DFT results

Within r2SCAN, CoHf4Ru3 (Pmmm, no. 47) is found to have a mean Bader basin volume (Hf) of 13.2 Å³, a mean Bader basin volume (Co) of 17.0 Å³ and a mean Bader basin volume (Ru) of 21.2 Å³.
Mg2CdZnS4 (I-42m) was studied in r2SCAN, where its electrons per atom (filled shells, Cd 4d) equals 10, its band centre from the valence band top (filled shells, Cd 4d) equals -7.24 eV, its electrons per atom (filled shells, Zn 3d) equals 10, its band centre from the valence band top (filled shells, Zn 3d) equals -5.54 eV, its electrons per atom (filled shells, S 3p) equals 5.4 and its band centre from the valence band top (filled shells, S 3p) equals -1.73 eV.
Within r2SCAN, GaSi2Y2 (C2/m, no. 12) is found to have an interband ε2 (0.5 eV) of 44, an interband ε2 (0.75 eV) of 38, an interband ε2 (1 eV) of 30, an interband ε2 (1.25 eV) of 25, an interband ε2 (1.5 eV) of 23 and an interband ε2 (2 eV) of 18.
C14H14N6O (Cc) was studied in r2SCAN+rVV10, where its electrons per atom (filled shells, N 2p) equals 3.2 and its band centre from the valence band top (filled shells, N 2p) equals -4.13 eV.
Cl6MgTlV (C2/c, no. 15) was studied in r2SCAN+U+rVV10, where its volume equals 26.9 Å³/atom.
Within r2SCAN, AsIn3O7 (C2221, no. 20) is found to have an electron effective mass of 0.21 m_e.
AlCo2Dy6 (Immm, no. 71) was studied in r2SCAN (remark: metallic, and in good metals electrons carry most of the heat), where its bulk over shear modulus equals 1.83, its longitudinal sound speed equals 3.33 km/s, its transverse sound speed equals 1.87 km/s, its mean sound speed equals 2.09 km/s, its Debye temperature equals 215 K and its minimum lattice thermal conductivity equals 0.47 W/(m K).
Within r2SCAN, ordered Hf0.25Zr0.75O2 (P1, no. 1) is found to have an electron mass (at 14° from b) of 2.1 m_e, an electron mass (at 44° from a) of 3.2 m_e and an electron mass (at 46° from the normal to the bc plane) of 4.2 m_e.
Within r2SCAN, Ir3Ni (I4/mmm, no. 139) is found to have a volume of 13.4 Å³/atom.
Within r2SCAN, MnAu6Zn2 (C2/m) is found to have a nearest neighbours (Mn–Au) of 2.67 Å and a nearest neighbours (Au–Zn) of 2.68 Å.
AsCaO3 (Cmcm, no. 63) was studied in r2SCAN, where its volume equals 13.3 Å³/atom.
Within r2SCAN+rVV10, CdClSeTl (P3m1, no. 156) is found to have an energy above hull of 74 meV/atom, a cohesive energy of 2.82 eV/atom, a density of 5.90 g/cm³ and a formation energy with spin-orbit coupling of -0.854 eV/atom.